Simulation summary

beta-platinum dioxide in Pnnm, No. 58 / r2SCAN meta-GGA / density: 11.72 g/cm³ / energy above competing phases: -171 meV/atom / cohesive energy: 4.38 eV/atom [observed: PtO2 (P-3m1): density 10.2 g/cm³]
Na2Mg(SO3)2·2H2O in P-1, No. 2 / r2SCAN+rVV10 / density: 2.35 g/cm³ / energy above competing phases: 55 meV/atom / cohesive energy: 4.15 eV/atom
TiIrGe in Ima2, No. 46 / r2SCAN meta-GGA / density: 11.47 g/cm³ / energy above competing phases: 7 meV/atom / cohesive energy: 6.00 eV/atom / states at Fermi level: 0.67 per eV per atom
Hf8BC7 in Fm-3m, No. 225, spin polarization neglected / r2SCAN meta-GGA / density: 12.49 g/cm³ / cohesive energy: 7.94 eV/atom / states at Fermi level: 0.18 per eV per atom
RuRh7 in Fm-3m, No. 225 / r2SCAN meta-GGA / density: 12.46 g/cm³ / energy above competing phases: 23 meV/atom / cohesive energy: 5.53 eV/atom / states at Fermi level: 1.26 per eV per atom
Y3GeS2 in P-3m1 / r2SCAN+rVV10 / density: 4.95 g/cm³ / energy above competing phases: 63 meV/atom / cohesive energy: 5.79 eV/atom / states at Fermi level: 0.29 per eV per atom
InGaS3 in Cmc21 / r2SCAN meta-GGA / density: 4.03 g/cm³ / energy above competing phases: -8 meV/atom / cohesive energy: 3.62 eV/atom
Ca4Zr4Ge7O25(CO3) in P1, No. 1, spin polarization neglected / r2SCAN meta-GGA / density: 4.25 g/cm³ / cohesive energy: 5.92 eV/atom
ScPd7Ge2 in I4/mmm, No. 139 / r2SCAN meta-GGA / density: 9.64 g/cm³ / energy above competing phases: 32 meV/atom / cohesive energy: 4.70 eV/atom / states at Fermi level: 0.30 per eV per atom
LiMnP3O9 in P-6c2, No. 188 / r2SCAN+U / density: 2.89 g/cm³ / energy above competing phases: 55 meV/atom
CaZnSi2P4 in I-4, No. 82 / r2SCAN meta-GGA / density: 2.81 g/cm³ / energy above competing phases: 154 meV/atom / cohesive energy: 3.77 eV/atom
Ni4Ta2O9 in P-3c1 / r2SCAN meta-GGA / density: 7.83 g/cm³ / energy above competing phases: 19 meV/atom / cohesive energy: 6.07 eV/atom